r2SCAN run on Ca₃Sc₂Ge₃O₁₂ garnet, temp. 300 K finished: third-order force as a percentage of the second-order force for classical thermal displacements = 15, 4ph percentage of the scattering rate of heat-carrying modes = 5, percentage contribution of tunneling to thermal conductivity = 18
r2SCAN run on CuRhF₆ [R3̄, No. 148], temp. 600 K finished: third-order force as a percentage of the second-order force for classical thermal displacements = 25, 4ph percentage of the scattering rate of heat-carrying modes = 12, percentage contribution of tunneling to thermal conductivity = 11
r2SCAN+U run on AgCuNiF₆ [P3̄1c, No. 163], temp. 300 K finished: third-order force as a percentage of the second-order force for classical thermal displacements = 22, 4ph percentage of the scattering rate of heat-carrying modes = 10, percentage contribution of tunneling to thermal conductivity = 14
r2SCAN run on La3In5O12 [Ia-3d], at 300 K finished: third-order force as a percentage of the second-order force for classical thermal displacements = 17, 4ph percentage of the scattering rate of heat-carrying modes = 3, percentage contribution of tunneling to thermal conductivity = 17
r2SCAN+U+rVV10 run on MnMoTeO6 [P21212], at 300 K finished: third-order force as a percentage of the second-order force for classical thermal displacements = 14, 4ph percentage of the scattering rate of heat-carrying modes = 14, percentage contribution of tunneling to thermal conductivity = 19